DFT results

When K2NaGaP2 (potassium sodium gallium phosphide) (space group Ibam) (-3% [010] uniaxial strain) is calculated with PBE+D4 (remark: doubtful), the conduction-band effective mass is 0.18 m0. We ran DFT (PBEsol) on Sc4HfZrO10 (scandium hafnium zirconium oxide) (space group Amm2) ((001) biaxial strain, ε_∥ = -1.5%, ε_⊥ = 0) (remark: doubtful: the differences between the cells may be largely numerical noise or rounding) and found that its conduction-band effective mass is 2.27 m0. When LiBaP (lithium barium phosphide) (space group P-62m) is calculated with DFT (PBEsol), the conduction-band effective mass is 0.36 m0. When Ge2HfN4O2Si (space group P1) (+1% [010] uniaxial strain) is calculated with DFT (PBE), the conduction-band effective mass is 0.44 m0. When Pb3Zr2TiO9 (lead zirconium titanium oxide) (space group Amm2) is calculated with AM05, the conduction-band effective mass is 1.78 m0. We ran GLLB-SC on lithium niobate-type zinc metagermanate (-1% (10-10) biaxial strain) and found that its conduction-band effective mass is 0.25 m0. We ran DFT (PBE) on MnCd4S5 (manganese cadmium sulfide) (space group P3m1) and found that its conduction-band effective mass is 0.11 m0. We ran DFT (PBEsol) on CaMg2Sb2 (calcium magnesium antimonide) (space group P-3m1) (-1.2% [1-100] uniaxial strain) and found that its conduction-band effective mass is 0.30 m0. We ran optB86b-vdW on Li9P2N (space group R-3m) (+3% biaxial strain in the (10-10) plane) and found that its conduction-band effective mass is 0.39 m0. We ran r²SCAN+D3(BJ) on C5GeSi4 (space group I-4m2) (-1.2% [110] uniaxial strain) and found that its conduction-band effective mass is 0.30 m0. When MgHg3S4 (space group Pm) is calculated with LAK, the conduction-band effective mass is 0.12 m0. When Ge2STe (space group Cm) is calculated with DFT (r2SCAN), the conduction-band effective mass is 0.24 m0. We ran DFT (PBE) on ScY3O6 (space group P-3m1) (on the lattice of ScIn3O6) and found that its conduction-band effective mass is 0.67 m0. We ran DFT (PBE) on GeO5Zn4 (space group R3m) (remark: doubtful: the gap is so narrow that the bands may be inverted) and found that its conduction-band effective mass is 0.20 m0. When BaSrZr2O6 (barium strontium zirconium oxide) (space group P4/mmm) is calculated with DFT (PBEsol), the conduction-band effective mass is 0.48 m0. We ran DFT (PBEsol) on wurtzite GaP (space group P63mc) (+1% uniaxial strain along [1-100]) and found that its conduction-band effective mass is 0.17 m0. When unstrained GaP (F-43m) is measured, the electron mass is 0.35 m_e (298 K).